Computed values

r²SCAN predicts that the (10-11) face of In4PdPt2 [R-3m, rhombohedral] (7.2 Å thick) has a mean distance to the nearest neighbour of 2.707 Å, a distance between the film's outermost nuclei of 5.534 Å and a shortest distance between two atoms of 2.684 Å.